Q: What does r²SCAN give for titanium at a Σ3 (110) twist grain boundary in body-centered cubic molybdenum (substitutional (Mo replaced), solute loading 4.75 atoms per nm²) (remark: the solute's site lies off the boundary plane; the solute changed the boundary's structure)?
A: The shortest Ti-Mo distance is 2.71 Å, the shortest Ti-Ti distance is 2.73 Å, the Bader charge of the Ti solute is 1.09 e and the expansion normal to the boundary, relative to the clean one is 0.00 Å.